Simulation summary

WCuSi2 (C2/m)
functional: r²SCAN
volume: 13.1 Å3/atom

ReWN2 (P-3m1)
functional: r²SCAN
volume: 10.3 Å3/atom